First-principles data

At the PBEsol level, intermetallic TaTi2W4Cr in #12 shows a mean atomic volume of 15 Å^3/atom.

At the Stillinger-Weber (force field) level, Cd2HgS2Se in Cmc21 shows a mean atomic volume of 26 Å^3/atom.

According to PET-MAD-S 1.6 (machine-learned potential), Zr8Au in I4/mmm (remark: doubtful: it relaxed to a cell whose proportions differ from the given one's by over 8%) has a mean atomic volume of 22 Å^3/atom.

At the PBEsol level, intermetallic V11Co in #71 shows a mean atomic volume of 13 Å^3/atom.